DFT results

Formula	System	Functional	Remark	O-H stretching frequency in the harmonic approximation [1/cm]	O-H bond length [angstrom]	Bader net charge on hydrogen [e]
interstitial H in amorphous In-Ga-Zn oxide (In:Ga:Zn = 1:1:2)	charge +1, as a hydroxyl whose O is bonded to Zn at 2.13 Å, In at 2.17 Å, In at 2.39 Å, with the next O 1.58 Å from H	r²SCAN	a learned potential made the glass; this method's wavenumbers just missed their lab check	2712	1.018	0.62